Calculated properties

Compound & Case & Functional & Remark & Core-electron binding-energy shift, Zr 3d5/2, relative to Zr bonded to 3 N and 5 C in ZrCp(NMe2)3 gas [eV] \\
\hline
hydroxylated monoclinic ZrO2(-111) surface (4.5 bridging OH/nm²) & Zr atom (in C7H10NZr; bonded to N and 6 C, and to 2 O of the surface) of the adsorbed product of the step O-Zr(C5H5)(NMe2)2* → O-Zr(C5H5)(NMeCH2)* + HNMe2 (earlier: ZrCp(NMe2)3 binds at O-H and loses NMe2 as HNMe2), at a coverage of 0.75/nm² & PBEsol ΔSCF on r2SCAN+rVV10 geometries & not checked against measurements; the product may have lower forms; less sure for a transition metal in a compound & -0.47 \\